1. BeZnSb2 [P42/mmc]: r2SCAN+rVV10 ΔH_f 0.3 eV per atom
2. K2Mn7Fe4O20(OH)2 [P-1]: r2SCAN+U incompressibility 138 GPa
3. CaPtH6 [P63mc]: r2SCAN meta-GGA shear modulus 14 GPa, modulus of elasticity in tension 37 GPa
4. KMn2F6 [Fm-3m]: r2SCAN+U ΔH_f -2.9 eV per atom
5. MnP [P63/mmc]: r2SCAN meta-GGA ΔH_f -0.6 eV per atom; vs expt.: MnP (Pnma): formation enthalpy -113 kJ/mol
6. Ca2SnN2 [Cmce]: r2SCAN meta-GGA mean atomic volume 17 Å3/atom
7. half-Heusler LiMgBi: r2SCAN+rVV10 mass per unit volume 5.21 g/cm3, energy above the convex hull of competing phases 179 meV per atom, cohesion energy 2.34 eV per atom
8. RuIrTaSe6 [Pnma]: r2SCAN+rVV10 mean atomic volume 21 Å3/atom